| Crystal | Symmetry | System | Functional | Remark | Result |
|---|---|---|---|---|---|
| pre-reactive complex for the protonolysis reaction NbCl5 + CH3CH2OH → Nb(CH3CH2O)Cl4 + HCl in the gas phase | - | singlet spin state | PW6B95-D3(BJ)//ωB97X-D3(BJ) | not checked against measurements | enthalpy at 298 K relative to the separated reactants -79.2 kJ/mol |
| F diffusion along the Σ11 (113)[1-10] symmetric tilt grain boundary in fcc Ir | - | - | PBEsol | the same calculation in r2SCAN missed its lab check | migration barrier of the pair of substitutional F and a vacancy on Ir sites (along [1-10]) 2.18 eV; migration barrier of the pair of substitutional F and a vacancy on Ir sites (along [33-2]) 3.12 eV; migration barrier of the interstitial F (along [1-10]) 0.34 eV; migration barrier of the interstitial F (along [33-2]) 1.40 eV |
| MgO | Fm-3m | Al on Mg's site next to Sc on Mg's site, charge +1, spin 1/2, about C2v symmetry, nucleus: O with 5 Mg at 2.03 to 2.12 Å and 1 Sc at 2.20 Å, 2.2 Å from the atom with the most spin, mean of 2 alike | r2SCAN on HSE06 geometries | - | quadrupole coupling eQVzz/h of ¹⁷O -0.52 MHz; net spin on the atom (in its Voronoi cell) 0.039 electrons |
| CaF2 (calcium fluoride) | #225 | Na_{Ca}–H_{i} center, orthorhombic C_2v center, charge q = 0 | RPBE at r2SCAN's lattice | - | mean distance from H to 2 F neighbours (for the defect's H) 1.137 Å; distance H···F (to the nearest acceptor that the defect's H faces) 1.136 Å; bond length Na-H (at the defect) 2.166 Å |
| substitutional N at the O site in a-InGaZnO with In:Ga:Zn = 1:4:1 | - | at an O site with original Ga–O bond lengths of 1.85, 1.91 and 2.01 Å, E_F at the CBM, referenced to ½N2 and ½O2 | r2SCAN | a learned potential made the glass; not checked against measurements, and a related check on crystals missed; one site in one model; includes a lasting rearrangement of the glass | formation energy (charge -1) 3.61 eV |
| single Mg adatom on Si(100)-(2×1), with one OH and one H on each dimer, and every OH on the same side of the row | - | - | PBEsol | the same calculation in r2SCAN+rVV10 missed its lab check on barriers; the adatom is only metastable, as it can react with the surface | hopping diffusion barrier in the easiest direction 0.434 eV; hopping diffusion barrier in the second easiest direction 0.895 eV |
| hydroxyl-terminated hexagonal La2O3(0001) with a surface OH density of 10.0 nm⁻² | - | Cl atom (in AlCl; bonded to Al) of the adsorbed product of the step O-H* + O-AlMeCl* → (O)2AlCl* + CH4 (earlier: AlMe2Cl monomer binds at O-H and loses Me as CH4), surface concentration Γ = 0.83 nm⁻² | r2SCAN+rVV10 | one of several forms of this termination; the surface is metastable, as it has a lower form; the product may have lower forms | bond length Cl-Al 2.15 Å; height above the adsorbate-free surface's top heavy atom 2.8 Å |
| N atoms adsorbed on the η2-phase CuAl (001) surface, Al/Cu-terminated, in the b < c < a cell setting | - | slab area 1.23 × 10⁻¹⁴ cm² per cell | optB88-vdW//rev-vdW-DF2 | not checked against measurements | mean formation energy per adsorbate (0.8 per nm², against N2(g)) -0.54 eV |